Formula, Symmetry, Case, Theory, Remark, Result
Sc-Ir-Co-In compound ScIrCoIn, F-43m, -, OFR2, -, V/N 15.5 Å^3/atom
chromium iron cobalt silicide (CrFeCoSi), F-43m, -, vdW-DF-cx, -, E_f -0.32 eV per atom
Zr-Ti-Ag-In compound Zr3Ti3AgIn, R3, -, DFT (PBEsol), -, V/N 18.9 Å^3/atom
LiBeN, P63/mmc, -, TASK, -, theoretical Eg (direct) 5.723 eV
calcium nickel selenide (CaNiSe2), Cmcm, -, HSE06 hybrid DFT, -, lowest Γ-point phonon frequency excluding acoustic modes (imaginary reported as negative) -120.0 cm⁻¹
ZrHf2Se4Te2, P3m1, at 2 GPa, rVV10, -, V/N 26.3 Å^3/atom
strontium gallium oxide (SrGa4O7), C2/c, "+1.6% [001] uniaxial strain, lateral dimensions fixed", DFT (PBEsol), -, E(ε) − E(0) 1.954 meV per atom; uniaxial tensile stress (negative in compression) 2.744 GPa
iron cobalt antimonide (FeCo2Sb), I4/mmm, -0.5% (001) biaxial strain, DFT (PBEsol), -, DOS within ~0.2 eV of EF 1.045 states/eV per atom; average Fermi velocity 2.541 10⁵ m/s; spin polarization near EF -47.26 %; maximum site-projected spin moment 2.690 μ_B; E(ε) − E(0) 0.458 meV per atom; mean biaxial stress (tension positive) -0.689 GPa
Mg-Sc-Hf compound Mg3Sc4Hf, P4/mmm, -, r2SCAN meta-GGA, -, lattice constant a 3.261 angstrom; c-axis length 17.61 angstrom; theoretical density 3.825 g/cm³; average nearest-neighbour interatomic distance 3.169 angstrom
Mo-Ga compound Mo2Ga, I4/mmm, -, DFT (PBEsol), -, DOS within ~0.2 eV of EF 0.848 states/eV per atom; average Fermi velocity 3.292 10⁵ m/s; shear modulus (VRH average) 94.23 GPa; Hill Young's modulus EH 246.8 GPa; single-crystal elastic constant C11 337.3 GPa; single-crystal elastic constant C12 163.9 GPa
ordered ScTe0.5Se0.5, P6_3/mmc, -, rev-vdW-DF2, doubtful: it includes the strain energy of another functional's geometry, E_f -1.48 eV per atom
MgZnO2, P63mc, at 9 GPa, vdW-DF-C09, -, V/N 11.3 Å^3/atom
Ga2ZnSiO6, P-3m1, -, PET-MAD-S 1.6+D3(BJ) (machine-learned potential), -, V/N 10.7 Å^3/atom
ordered Zr0.5Ti0.5Te2, P2/m, sheared by +1.8% between the [010] and [100] axes, r²SCAN+D3(BJ), doubtful, DOS within ~0.2 eV of EF 0.304 states/eV per atom
copper mercury lead selenide (Cu2HgPbSe4), I-42m, -, DFT (PBEsol), -, DOS within ~0.2 eV of EF 0.295 states/eV per atom
ZnNa2SiS4, I-4, -, HSE06+BSE, -, refractive index n at 589 nm with electron-hole interaction 2.316
Ba-Cu-Zn compound Ba2CuZn, R3m, -, r2SCAN meta-GGA, -, ρ0λ within the basal plane 16.95 10⁻¹⁶ Ω m²; (ρλ)_c 24.93 10⁻¹⁶ Ω m²
calcium magnesium antimonide (CaMg2Sb2), P-3m1, +2% (0001) biaxial strain, DFT (PBEsol), -, average electron effective mass 0.29 m₀
Al2InP2N, I-4m2, -, r2SCAN meta-GGA, -, theoretical Eg (direct) 0.689 eV
K4Cu3Ag, Pmm2, -, DFT (PBEsol), -, DOS within ~0.4 eV of EF 0.373 states/eV per atom; frequency of the highest optical mode at Γ in the computed cell 247.7 cm⁻¹
GaAgSSe, R3m, -, r²SCAN+D3(BJ), -, E_f -0.07 eV per atom
AlNb4SiC2, P-6m2, -, rSCAN, -, V/N 14.2 Å^3/atom
SrAg2GaSn, Imm2, -, PET-OMAD-S (machine-learned potential), -, V/N 22.7 Å^3/atom
Nb-Au-Al compound NbAuAl, I4mm, -, DFT (PBEsol), -, c-axis Drude plasma frequency 2.996 eV; direction-averaged ρλ 12.60 10⁻¹⁶ Ω m²; ρ0λ within the basal plane 10.36 10⁻¹⁶ Ω m²; (ρλ)_c 22.23 10⁻¹⁶ Ω m²; relative energy vs. the P63/mmc polymorph -3.36 meV per atom; νH 0.334